Simulation summary

ordered Mg0.25Cd0.75, (111) film, approx. thickness 10 Å, Zn instead of the outermost Cd
functional: GGA-PBE
mean nearest-neighbour distance: 2.959 angstrom
z_max − z_min of the atomic positions: 7.747 angstrom
nearest-neighbour separation between a substitutional atom and the host film: 3.000 angstrom

Cd2Mn3Te5 (space group R3m, No. 160), (11-20) face, 6.8 Å thick
functional: GGA-PBEsol
remark: not the ground state
mean nearest-neighbour distance: 2.677 angstrom
geometric slab thickness excluding atomic radii: 4.993 angstrom
shortest interatomic contact: 2.630 angstrom

PdZnAl4 (space group I422, No. 97), (100) face, 12.4 Å thick
functional: GGA-PBE
mean nearest-neighbour distance: 2.568 angstrom
geometric slab thickness excluding atomic radii: 10.62 angstrom
shortest interatomic contact: 2.511 angstrom

ordered Ba0.75Sr0.25FI, sheet
functional: GGA-PBEsol
mean nearest-neighbour distance: 2.855 angstrom
z_max − z_min of the atomic positions: 6.059 angstrom
a-axis lattice constant: 6.201 angstrom
average distance from Sr to its 4 nearest neighbors: 2.483 angstrom

MnCoB2 (space group Pmn2_1, No. 31), (100) face, 7.6 Å thick
functional: GGA-PBE
mean nearest-neighbour distance: 1.936 angstrom
geometric slab thickness excluding atomic radii: 6.133 angstrom
shortest interatomic contact: 1.773 angstrom

trigonal Te, (10-11) face, 8.4 Å thick
functional: GGA-PBEsol
mean nearest-neighbour distance: 2.755 angstrom
geometric slab thickness excluding atomic radii: 8.853 angstrom
shortest interatomic contact: 2.653 angstrom

ordered Ga0.2Al0.8As (space group I-4, No. 82), (100) face, 18.0 Å thick
functional: GGA-PBEsol
mean nearest-neighbour distance: 2.472 angstrom
geometric slab thickness excluding atomic radii: 17.01 angstrom
shortest interatomic contact: 2.433 angstrom

chalcopyrite CuGaSe2, (110) face, 7.9 Å thick
functional: GGA-PBEsol
mean nearest-neighbour distance: 2.354 angstrom
geometric slab thickness excluding atomic radii: 6.645 angstrom
shortest interatomic contact: 2.305 angstrom

BaCuRuAs2 (space group I-4m2, No. 119), (100) face, 6.2 Å thick
functional: GGA-PBE
mean nearest-neighbour distance: 2.558 angstrom
geometric slab thickness excluding atomic radii: 4.884 angstrom
shortest interatomic contact: 2.346 angstrom

Ga6Te3SeS2, sheet
functional: GGA-PBE
mean nearest-neighbour distance: 2.481 angstrom
z_max − z_min of the atomic positions: 5.203 angstrom
a-axis lattice constant: 3.933 angstrom
unit-cell edge length b: 23.00 angstrom
average distance from Se to its 3 nearest neighbors: 2.518 angstrom
average distance from S to its 3 nearest neighbors: 2.414 angstrom

VFeSb (space group F-43m), (110) surface, 6.1 Å film
functional: GGA-PBE
remark: doubtful
mean nearest-neighbour distance: 2.477 angstrom
geometric slab thickness excluding atomic radii: 4.565 angstrom
shortest interatomic contact: 2.400 angstrom

V2WTi (space group Fm-3m, No. 225), (110) face, 4.3 Å thick
functional: GGA-PBEsol
mean nearest-neighbour distance: 2.469 angstrom
geometric slab thickness excluding atomic radii: 2.464 angstrom
shortest interatomic contact: 2.441 angstrom

TaNbO5 (space group P2_1/m, No. 11), (010) face, 5.7 Å thick
functional: GGA-PBEsol
mean nearest-neighbour distance: 1.874 angstrom
geometric slab thickness excluding atomic radii: 5.162 angstrom
shortest interatomic contact: 1.811 angstrom

ordered Mo0.5W0.5N (space group P-6m2, No. 187), (11-20) face, 8.5 Å thick
functional: r²SCAN
mean nearest-neighbour distance: 2.114 angstrom
geometric slab thickness excluding atomic radii: 7.046 angstrom
shortest interatomic contact: 2.059 angstrom

CoSi, (110) film, about 10 Å thick, with Ir for the outermost Co
functional: GGA-PBE
mean nearest-neighbour distance: 2.411 angstrom
z_max − z_min of the atomic positions: 8.726 angstrom
nearest-neighbour separation between a substitutional atom and the host film: 2.440 angstrom

Pd3Fe (space group Pmmn, No. 59), (100) face, 4.4 Å thick
functional: GGA-PBE
mean nearest-neighbour distance: 2.590 angstrom
geometric slab thickness excluding atomic radii: 2.318 angstrom
shortest interatomic contact: 2.587 angstrom

Na2LiGaAs2 (space group Cmce, No. 64), (110) face, 9.2 Å thick
functional: GGA-PBE
mean nearest-neighbour distance: 2.666 angstrom
geometric slab thickness excluding atomic radii: 7.532 angstrom
shortest interatomic contact: 2.374 angstrom

ferroelectric NaNO2, (110) face, 14.8 Å thick
functional: r²SCAN
mean nearest-neighbour distance: 1.550 angstrom
geometric slab thickness excluding atomic radii: 12.76 angstrom
shortest interatomic contact: 1.257 angstrom

CrB-type NiB, (001) face, 4.5 Å thick
functional: GGA-PBEsol
mean nearest-neighbour distance: 1.923 angstrom
geometric slab thickness excluding atomic radii: 2.876 angstrom
shortest interatomic contact: 1.794 angstrom

NbNO (space group I4_1md, No. 109), (110) face, 4.2 Å thick
functional: GGA-PBE
mean nearest-neighbour distance: 1.877 angstrom
geometric slab thickness excluding atomic radii: 3.663 angstrom
shortest interatomic contact: 1.866 angstrom

L12 Cu3Au (space group Pm-3m, No. 221), (111) face, 8.8 Å thick
functional: GGA-PBE
mean nearest-neighbour distance: 2.628 angstrom
geometric slab thickness excluding atomic radii: 6.665 angstrom
shortest interatomic contact: 2.599 angstrom

TiVSi4 (space group Amm2, No. 38), (010) face, 5.2 Å thick
functional: GGA-PBE
mean nearest-neighbour distance: 2.476 angstrom
geometric slab thickness excluding atomic radii: 3.838 angstrom
shortest interatomic contact: 2.406 angstrom

MgCuAl2 (space group Cmcm, No. 63), (001) face, 14.1 Å thick
functional: GGA-PBEsol
mean nearest-neighbour distance: 2.527 angstrom
geometric slab thickness excluding atomic radii: 13.33 angstrom
shortest interatomic contact: 2.470 angstrom

CdTeMoO6 (space group P-42_1m, No. 113), sheet, 1 monolayer
functional: r²SCAN+D3(BJ)
mean nearest-neighbour distance: 1.863 angstrom
z_max − z_min of the atomic positions: 7.805 angstrom
a-axis lattice constant: 5.259 angstrom